When the 119Sn Mössbauer spectrum of TiNbSn (Cmcm) is calculated with DFT (r2SCAN), the isomer shift (IS) at the Sn site relative to CaSnO$_{3}$ or SnO$_{2}$ is 1.62 mm/s, the tin quadrupole splitting Δ is -0.46 mm/s, the electric field gradient V$_{zz}$ at Sn is 5.16 ×10²¹ V/m² and the EFG asymmetry parameter η at the Sn site is 0.70.